Task: estimate the GGA-PBEsol result for the La-Pt-Sn compound LaPtSn (#187) ((11-20) in-plane biaxial strain of -2.4%).
Answer: density of states within about 0.2 eV of the Fermi level 0.476 states/eV per atom, mean Fermi velocity 4.422 10⁵ m/s and mean in-plane stress, positive in tension -2.738 GPa

Q: What does HSE give for the W-Ru-Ir compound WRuIr2 (#123) (fixed WRuNi2 cell)?
A: The calculated band gap is 0.00 eV.

Task: estimate the r²SCAN result for the Au-Cu compound AuCu5 (#189).
Answer: resistivity from phonons at 300 K (in the basal plane) 3.245 μΩ cm, resistivity from phonons at 300 K (along c) 3.220 μΩ cm, electron-phonon coupling constant λ 0.196 and electrons' mean free path at 300 K 25.70 nm

Q: What does r²SCAN give for MoP4 (C2/m)?
A: The resistivity at 300 K is 42.7 μΩ cm.